Simulation summary

electron-impact dissociative attachment of Zr(O)H gas forming ZrO and H⁻ by r2SCAN-D4//ωB97X-D3(BJ) (remark: not checked against measurements; a ground state's spin is unsure) => thermochemical threshold energy at 0 K 2.13 eV
gas-phase reaction CH3CH2SH + SiH(NH2)3 → H2 + Si(NH2)3(SCH2CH3), second reactant: a molecular model of a hydride on nitride; surface modeled: silicon nitride by transition-state theory with Eckart tunneling on CCSD(T)//ωB97X-D3(BJ) (remark: not checked against measurements) => log10 of the rate constant in cm³ molecule⁻¹ s⁻¹ (100 °C, high-pressure limit) -38.0, log10 of the rate constant in cm³ molecule⁻¹ s⁻¹ (200 °C, high-pressure limit) -33.3, log10 of the rate constant in cm³ molecule⁻¹ s⁻¹ (300 °C, high-pressure limit) -30.2, log10 of the rate constant in cm³ molecule⁻¹ s⁻¹ (400 °C, high-pressure limit) -28.0
amorphous SiO2 with 4.1 OH per nm², reaction O-H* + InMe3 → O-InMe2* + CH4 (first ligand exchange), 1.45 nm² cell by r2SCAN+rVV10 (remark: this method missed its lab check on barriers; one patch of a glass that a learned potential made) => activation barrier (from the adsorbed state) 0.21 eV, transition-state energy (relative to the separated reactants) -0.63 eV, reverse barrier (from the adsorbed products) 1.41 eV
amorphous oxide with a metal composition of In:Ga:Zn = 2:1:1, In atom (bonded to 6 O; to 5 O without the defect; 3.63 Å from the defect) at an O vacancy holding one H (charge +1; as H on metal; the missing O was bonded to 1 In, 1 Ga and 1 Zn; nearest metals Ga at 1.7 Å, Zn at 2.1 Å, In at 2.1 Å, In at 3.6 Å and In at 3.8 Å) by DFT (r2SCAN) (remark: not checked against measurements; a learned potential made the glass; without the cell's charged background, about 0.2 eV higher per unit of positive charge; with the core hole its sign may differ) => initial-state In 1s binding-energy shift (relative to its element's mean in the defect-free film) 0.05 eV, initial-state In 1s binding-energy shift (relative to the same atom without the defect) 0.19 eV